Calculated properties

KCuTe in P63/mmc by HSE12s → calculated min. direct gap 1.731 eV
ScV2 in I4/mmm, (110) surface, 6.7 Å film by PBEsol → vacuum work function 4.08 eV
YPdZn4 in F-43m, Zr-for-Y substitution, substitution level 1/4 by r2SCAN+SOC → D(E) averaged from about 0.4 eV below to about 0.4 eV above E_F 0.502 states/eV per atom
(0001) U2N3 surface in P-3m1, 5.7 Å slab by PBEsol+SOC → net spin moment 0.52 μB per atom
SnCdSTe in Pmmn by r²SCAN → V/N 26.4 Å3/atom
(010) Hf2Se3 surface in C2/c, 5.6 Å slab by LDA → vacuum work function 4.15 eV
(111) Ca2Rh surface in Fm-3m, 7.9 Å slab by r2SCAN+D3(BJ)-ATM+SOC → surface energy per unit area 0.69 J m⁻²
(110) Sc2HfIr3 surface in P4/mmm, 4.4 Å slab by PBEsol → vacuum work function 3.98 eV
(100) In8Sn3 surface in C2/m, 10.2 Å slab by HSE12 (remark: doubtful: it includes the strain energy of another functional's geometry) → surface energy per unit area 0.38 J m⁻²
CuPN2 in I-42d, Sc-for-Cu substitution, substitution level 1/8 by r²SCAN → lattice constant a 4.519 angstrom, c 7.659 angstrom, average distance from the impurity site to the 4 nearest atoms 2.172 angstrom, change in average atomic volume 2.207 %
Sb2S3 in P21/c, sheet, 2 layers by LDA → ionisation energy 5.78 eV
La4Pt3Ni in Pmm2 by HSE06 → D(E) averaged from about 0.4 eV below to about 0.4 eV above E_F 0.634 states/eV per atom